scandium oxyiodide (ScOI) (C2/m, #12) / LAK / calculated energy gap: 2.46 eV